amorphous In-Ga oxide (In:Ga = 2:1), In atom (bonded to 7 O; to 6 O without the defect; 3.25 Å from the defect) at interstitial H (charge -1; as a hydroxyl; nearest metals Ga at 2.6 Å, In at 2.7 Å, In at 2.7 Å, In at 2.8 Å and Ga at 3.0 Å)
functional: r²SCAN
remark: not checked against measurements; a learned potential made the glass; it may ionize in a larger cell; metals trap two of the electrons, and in HSE06 such forms are almost never as stable as charge +1; without the cell's charged background, about 0.2 eV higher per unit of positive charge; with the core hole its sign may differ
initial-state In 1s binding-energy shift (relative to its element's mean in the defect-free film): 0.33 eV
initial-state In 1s binding-energy shift (relative to the same atom without the defect): 0.01 eV

amorphous In-Ga-Zn oxide (In:Ga:Zn = 10:1:1), In atom (bonded to 5 O; to 6 O without the defect; 3.87 Å from the defect) at interstitial H (charge -1; as H on metal; nearest metals In at 1.7 Å, Zn at 2.2 Å, Ga at 3.0 Å, In at 3.1 Å and In at 3.5 Å)
functional: r²SCAN
remark: not checked against measurements; a learned potential made the glass; usually not the lowest form at this charge; includes a lasting rearrangement of the glass; without the cell's charged background, about 0.2 eV higher per unit of positive charge; with the core hole its sign may differ
initial-state In 1s binding-energy shift (relative to its element's mean in the defect-free film): 0.06 eV
initial-state In 1s binding-energy shift (relative to the same atom without the defect): -0.15 eV

amorphous In-Ga-Zn oxide (In:Ga:Zn = 3:2:1), In atom (neighbours O at 2.05, 2.08, 2.09, 2.13 and 2.61 Å; nearest metal Ga at 3.18 Å; 2.47 Å from the defect) at an O vacancy (charge +2; the missing O was bonded to 2 In, 1 Ga and 1 Zn; nearest metals In at 2.5 Å, Zn at 2.5 Å, In at 2.6 Å, Ga at 3.1 Å and Ga at 3.1 Å)
functional: r²SCAN
remark: not checked against measurements; a learned potential made the glass; without the cell's charged background, about 0.2 eV higher per unit of positive charge; with the core hole its sign may differ
initial-state In 1s binding-energy shift (relative to its element's mean in the defect-free film): 0.30 eV
initial-state In 1s binding-energy shift (relative to the same atom without the defect): 0.53 eV

amorphous mixed oxide of indium, gallium and zinc in the atomic proportions 5:1:6, In atom (with a share of the trapped electrons; neighbours O at 2.15, 2.18, 2.20, 2.27 and 2.31 Å; nearest metal Zn at 2.62 Å; 2.53 Å from the defect) at interstitial H (charge -1; as a hydroxyl; nearest metals Ga at 2.4 Å, In at 2.5 Å, Ga at 2.5 Å, Zn at 2.6 Å and Zn at 2.6 Å)
functional: r²SCAN
remark: not checked against measurements; a learned potential made the glass; it may ionize in a larger cell; metals trap two of the electrons, and in HSE06 such forms are almost never as stable as charge +1; includes a lasting rearrangement of the glass; without the cell's charged background, about 0.2 eV higher per unit of positive charge; with the core hole its sign may differ
initial-state In 1s binding-energy shift (relative to its element's mean in the defect-free film): 0.21 eV
initial-state In 1s binding-energy shift (relative to the same atom without the defect): 0.05 eV